DFT results

Calculations on a hydrogen interstitial defect in Ca3Cd2O5 (Immm) with the study of a defect in DD-RSH-CAM (with r2SCAN+rVV10's lattice and size correction) yield a formation energy of interstitial H⁺ with the Fermi level at the valence band maximum (DD-RSH-CAM, H2 gas reference) of -1.78 eV.